According to r2SCAN+rVV10, Co at the Pt position in Ba6PtAs2 (#2) (1-in-4 replacement) (remark: doubtful: it includes the strain energy of another functional's geometry) has an energy of substitution of 3.7 eV. According to HSE, the neutral Sr vacancy (11-fold site) in Sr3Sn4Sb (#140) (32-site supercell) has a DOS within ~0.4 eV of E_F of 0.336 states/eV per atom. According to GGA-PBEsol, In2Al3P2As3(100) (#5) (13.6 Å thin film) has a surface energy γ of 1.0 J/m^2. According to r²SCAN, Nb at the Ti position in TiPt7 (#12) (1-in-4 replacement) has a lattice parameter along the a axis of 5.562 Å, a unit-cell edge length b of 5.561 Å, a lattice parameter c of 8.370 Å, an average nearest-neighbor distance at the 12-coordinate dopant site of 2.758 Å and a volumetric strain based on volume per atom of 0.535 %.